First-principles data

PBEsol predicts that polar orthorhombic (Pca21) Hf0.5Zr0.5O2 with Y on 3.12% of the cation sites, Sc on 3.12% of the cation sites and compensating vacancies on 1.56% of the O sites (stress-free, one quasi-random Hf15Zr15YScO63 cell) has an average clamped static dielectric constant of 23.9, a clamped static relative permittivity along a (long axis) of 21.0, a strain-clamped static dielectric constant εbb of 25.8 and a low-frequency dielectric constant along [001], the polar axis, at constant strain of 25.1.
r2SCAN+rVV10 gives α-Al2O3(0001) (initially bare) at a coverage of 5.1 HCl/nm² (1.37 nm² supercell) an initial-state mean Bader charge of the surface oxygen atoms that go on to bond 1 added H of -1.71 e, a final-state mean Bader charge of surface oxygen bonded to 1 added H of -1.52 e, an avg. O-Al back bond length, surface before modification, intact bonds, surface O with 1 added H of 1.791 angstrom and a final mean length of surviving O–Al back bonds at surface O coordinated by 1 added H of 1.967 angstrom.